First-principles data

At the r2SCAN+U level, the (211) surface of α-manganese tetrafluoride shows a surface energy of 0.3 J/m2. At the r²SCAN level, orthorhombic Fe₂GeNNa [Cmcm, No. 63] shows a bulk modulus of 88 GPa.